First-principles data

tetragonal strontium iridium oxide SrIr2O5 (P42/mnm)
functional: r²SCAN
ΔH_f: -1.4 eV/atom

tetragonal europium nickel nitride EuNi3N3 (P4/nmm)
functional: r²SCAN
ΔH_f: -0.2 eV/atom

trigonal Ni3Fe2TeO9 (P3c1)
functional: r2SCAN+U
ΔH_f: -1.4 eV/atom

trigonal Sr3MgAs6O18I2 (P3)
functional: r2SCAN+rVV10
ΔH_f: -1.9 eV/atom